## Na3La9Gd4Ru4I20 in P1
DFT-HSE06 results
calculated direct gap E_g^dir: 0.57 eV

## TlSbO3 in P-31c, No. 163
DFT-HSE06 results
calculated direct gap E_g^dir: 3.27 eV

## MnGeO4 in Pmma, No. 51
DFT-HSE06 results
calculated direct gap E_g^dir: 1.93 eV

## strontium magnesium indium nitride SrMg2In2N4 in P4/m, No. 83
DFT-r2SCAN results
calculated direct gap E_g^dir: 1.10 eV